Computed values

a-In–Ga–Zn–O with cation ratio In:Ga:Zn = 1:1:4, Zn atom (neighbours O at 1.85, 1.89 and 1.92 Å; nearest metal Zn at 2.77 Å; 2.44 Å from the defect) at an O vacancy (charge +2; the missing O was bonded to 1 In and 3 Zn; nearest metals Zn at 2.4 Å, Zn at 2.4 Å, Zn at 2.4 Å, In at 2.6 Å and Zn at 3.1 Å) by DFT (r2SCAN) (remark: not checked against measurements; a learned potential made the glass; includes a lasting rearrangement of the glass; without the cell's charged background, about 0.2 eV higher per unit of positive charge; with the core hole its sign may differ) → ΔEB(Zn 1s, initial state) with respect to the pristine-film Zn average 0.89 eV, initial-state Zn 1s core-level binding energy shift relative to the same atom in the defect-free structure 1.24 eV
InGaZnO4 with an amorphous structure, Zn atom (neighbours O at 1.92, 2.00 and 2.01 Å; H at 1.75 Å; nearest metal In at 2.96 Å; 1.75 Å from the defect) at interstitial H (charge -1; as H on metal; nearest metals Zn at 1.7 Å, In at 2.1 Å, Zn at 2.9 Å, Ga at 3.0 Å and In at 3.2 Å) by DFT (r2SCAN) (remark: not checked against measurements; a learned potential made the glass; usually not the lowest form at this charge; includes a lasting rearrangement of the glass; without the cell's charged background, about 0.2 eV higher per unit of positive charge; with the core hole its sign may differ) → ΔEB(Zn 1s, initial state) with respect to the pristine-film Zn average 0.58 eV, initial-state Zn 1s core-level binding energy shift relative to the same atom in the defect-free structure 0.33 eV
a-In–Ga–Zn–O with cation ratio In:Ga:Zn = 1:1:2, Zn atom (bonded to 3 O; to 4 O without the defect; 3.72 Å from the defect) at an O vacancy holding one H (charge -1; as H on metal; the missing O was bonded to 3 In and 1 Zn; nearest metals Zn at 1.9 Å, In at 2.2 Å, In at 2.6 Å, In at 3.1 Å and Zn at 3.7 Å) by DFT (r2SCAN) (remark: not checked against measurements; a learned potential made the glass; metals trap two of the electrons, and in HSE06 such forms are almost never as stable as charge +1; includes a lasting rearrangement of the glass; without the cell's charged background, about 0.2 eV higher per unit of positive charge; with the core hole its sign may differ) → ΔEB(Zn 1s, initial state) with respect to the pristine-film Zn average 0.60 eV, initial-state Zn 1s core-level binding energy shift relative to the same atom in the defect-free structure -0.19 eV
a-In–Ga–Zn–O with cation ratio In:Ga:Zn = 3:1:2, Zn atom (bonded to 4 O; 3.61 Å from the defect) at interstitial H (charge -1; as H on metal; nearest metals Zn at 1.7 Å, In at 2.0 Å, Ga at 2.9 Å, Zn at 2.9 Å and Zn at 3.2 Å) by DFT (r2SCAN) (remark: not checked against measurements; a learned potential made the glass; usually not the lowest form at this charge; without the cell's charged background, about 0.2 eV higher per unit of positive charge; with the core hole its sign may differ) → ΔEB(Zn 1s, initial state) with respect to the pristine-film Zn average 0.30 eV, initial-state Zn 1s core-level binding energy shift relative to the same atom in the defect-free structure 0.04 eV
gallium zinc oxide (amorphous, 1 Ga per 5 Zn), Zn atom (bonded to 4 O; 3.82 Å from the defect) at an O vacancy (charge +2; the missing O was bonded to 4 Zn; nearest metals Zn at 2.3 Å, Zn at 2.7 Å, Zn at 2.8 Å, Zn at 3.4 Å and Zn at 3.7 Å) by DFT (r2SCAN) (remark: not checked against measurements; a learned potential made the glass; without the cell's charged background, about 0.2 eV higher per unit of positive charge; with the core hole its sign may differ) → ΔEB(Zn 1s, initial state) with respect to the pristine-film Zn average -0.25 eV, initial-state Zn 1s core-level binding energy shift relative to the same atom in the defect-free structure 0.28 eV
a-In–Ga–Zn–O with cation ratio In:Ga:Zn = 4:2:3, Zn atom (bonded to 3 O and 1 H; to 4 O without the defect; 2.04 Å from the defect) at an O vacancy holding one H (charge -1; as H on metal; the missing O was bonded to 1 In, 1 Ga and 2 Zn; nearest metals Ga at 1.7 Å, Zn at 2.1 Å, In at 2.5 Å, Zn at 2.9 Å and Zn at 3.5 Å) by DFT (r2SCAN) (remark: not checked against measurements; a learned potential made the glass; it may ionize in a larger cell; metals trap two of the electrons, and in HSE06 such forms are almost never as stable as charge +1; without the cell's charged background, about 0.2 eV higher per unit of positive charge; with the core hole its sign may differ) → ΔEB(Zn 1s, initial state) with respect to the pristine-film Zn average 1.03 eV, initial-state Zn 1s core-level binding energy shift relative to the same atom in the defect-free structure 0.51 eV
amorphous In-Ga-Zn oxide (In:Ga:Zn = 2:1:3), Zn atom (bonded to 4 O; 3.68 Å from the defect) at interstitial H (charge -1; as a hydroxyl; nearest metals Zn at 2.4 Å, Zn at 2.5 Å, In at 2.6 Å, In at 2.6 Å and In at 2.7 Å) by DFT (r2SCAN) (remark: not checked against measurements; a learned potential made the glass; metals trap two of the electrons, and in HSE06 such forms are almost never as stable as charge +1; includes a lasting rearrangement of the glass; without the cell's charged background, about 0.2 eV higher per unit of positive charge; with the core hole its sign may differ) → ΔEB(Zn 1s, initial state) with respect to the pristine-film Zn average -0.25 eV, initial-state Zn 1s core-level binding energy shift relative to the same atom in the defect-free structure -0.07 eV
indium zinc oxide (amorphous, 1 In per 3 Zn), Zn atom (bonded to 4 O; 3.63 Å from the defect) at interstitial H (charge -1; as a hydroxyl; nearest metals Zn at 2.2 Å, Zn at 2.4 Å, Zn at 2.4 Å, Zn at 2.4 Å and Zn at 2.4 Å) by DFT (r2SCAN) (remark: not checked against measurements; a learned potential made the glass; it may ionize in a larger cell; metals trap two of the electrons, and in HSE06 such forms are almost never as stable as charge +1; without the cell's charged background, about 0.2 eV higher per unit of positive charge; with the core hole its sign may differ) → ΔEB(Zn 1s, initial state) with respect to the pristine-film Zn average -0.13 eV, initial-state Zn 1s core-level binding energy shift relative to the same atom in the defect-free structure 0.25 eV
amorphous In-Zn oxide (In:Zn = 2:1), Zn atom (bonded to 4 O; 3.41 Å from the defect) at interstitial H (charge -1; as H on metal; nearest metals In at 1.8 Å, In at 1.9 Å, Zn at 2.9 Å, In at 3.0 Å and Zn at 3.4 Å) by DFT (r2SCAN) (remark: not checked against measurements; a learned potential made the glass; usually not the lowest form at this charge; without the cell's charged background, about 0.2 eV higher per unit of positive charge; with the core hole its sign may differ) → ΔEB(Zn 1s, initial state) with respect to the pristine-film Zn average 0.09 eV, initial-state Zn 1s core-level binding energy shift relative to the same atom in the defect-free structure 0.07 eV
amorphous In-Ga-Zn oxide (In:Ga:Zn = 2:1:2), Zn atom (bonded to 4 O; 3.61 Å from the defect) at interstitial H (charge +1; as a hydroxyl; nearest metals Ga at 2.3 Å, Ga at 2.5 Å, Zn at 2.7 Å, Ga at 3.3 Å and In at 3.3 Å) by DFT (r2SCAN) (remark: not checked against measurements; a learned potential made the glass; includes a lasting rearrangement of the glass; without the cell's charged background, about 0.2 eV higher per unit of positive charge; with the core hole its sign may differ) → ΔEB(Zn 1s, initial state) with respect to the pristine-film Zn average 0.02 eV, initial-state Zn 1s core-level binding energy shift relative to the same atom in the defect-free structure 0.12 eV
indium zinc oxide (amorphous, 1 In per 5 Zn), Zn atom (bonded to 5 O; 3.96 Å from the defect) at interstitial H (charge -1; as H on metal; nearest metals Zn at 1.7 Å, Zn at 1.7 Å, In at 2.7 Å, In at 3.0 Å and Zn at 3.0 Å) by DFT (r2SCAN) (remark: not checked against measurements; a learned potential made the glass; usually not the lowest form at this charge; without the cell's charged background, about 0.2 eV higher per unit of positive charge; with the core hole its sign may differ) → ΔEB(Zn 1s, initial state) with respect to the pristine-film Zn average -0.05 eV, initial-state Zn 1s core-level binding energy shift relative to the same atom in the defect-free structure -0.04 eV